Calculated properties

HSE06 on r2SCAN geometries predicts that an O atom (bonded to 1 In, 1 Ga and 1 Zn; 3.88 Å from the defect) at an O vacancy (charge 0; the missing O was bonded to 1 Ga and 3 Zn; nearest metals Ga at 1.5 Å, Zn at 1.5 Å, Zn at 2.6 Å, Zn at 2.7 Å and Ga at 3.6 Å) in amorphous InGaZnO4 (a-InGaZnO4) (remark: such values missed their lab check; a learned potential made the glass) has a ¹⁷O quadrupolar coupling constant C_Q of 5.44 MHz.